Simulation summary

RhPt2B (Pmmn), (100) surface, 6.9 Å film by DFT-PBEsol => γ_surf 2.4 J/m^2
AlNbO4 (P21212), (010) surface, 7.4 Å film by GW (G₀W₀@r2SCAN) => theoretical direct band gap 4.928 eV
V6WMo (No. 38), point defect Ta(Mo), 1 in 4 by PET-OMat-S (machine-learned potential) => substitution energy 0.5 eV
GdCoSi3 (I4mm), (100) surface, 6.0 Å film by DFT-PBEsol => net magnetization 1.4 μB per atom
Ag3CuIn3 (No. 194), (0001)-oriented surface, 11.2 Å film by DFT (r2SCAN) => γ_surf 0.8 J/m^2
LaPbSbO6 (P312), (11-20) surface, 8.2 Å film by HISS => electron affinity 4.6 eV
SrCa2Cu9 (No. 12) by DFT-PBEsol (remark: doubtful: it relaxed to a cell whose proportions differ from the given one's by over 8%; without LO-TO splitting) => highest phonon wavenumber at q = 0 (without LO–TO splitting) 231 cm^-1
Y5ScN6 (No. 12), point defect Hf(Y) (site 3 of 3), 1 in 15 by rVV10 (remark: doubtful: it includes the strain energy of another functional's geometry) => substitution energy -0.7 eV
PtCu2Al (No. 216), (110)-oriented surface, 6.3 Å film by DFT (r2SCAN) => mean distance to the closest neighbouring atom 2.525 Å, film thickness measured between the outermost atomic centers 4.262 Å, minimum atomic pair distance r_min 2.488 Å
AuBi (Fm-3m), (110) surface, 10.3 Å film by v2-sregTM => work function φ 4.5 eV
LaScBi2O6 (R3), Si substituting for Bi (site 2 of 2), 1 in 6 by hybrid DFT (HSE06) (remark: doubtful) => total magnetization of the cell 0.500 μ_B, largest atomic spin magnetic moment 0.036 μ_B
ScMnS2 (P4/mmm) by r2SCAN+rVV10 => net magnetization 1.1 μB per atom
Mo2Te3Se, 2D form by WC (remark: doubtful) => electron affinity 3.7 eV
In2TeMoO8 (No. 65), (010)-oriented surface, 6.9 Å film by hybrid DFT (HSE06) => valence band maximum below the vacuum level 6.2 eV
Ba3Sr2In4 (P-3m1), (10-11) surface, 9.2 Å film by WC => D(E) averaged from about 0.2 eV below to about 0.2 eV above E_F 0.567 states/eV per atom
ZnO (zinc monoxide) (No. 61), point defect V(Zn)^0, 32-atom cell by hybrid DFT (HSE06) => theoretical max. energy gap near E_F 2.092 eV, theoretical energy separation between the highest filled and lowest empty states 0.232 eV, total magnetization of the cell 2 μ_B, largest atomic spin magnetic moment 0.490 μ_B [expt.: undoped ZnO (P63mc): band gap = 3.2 eV (300 K)]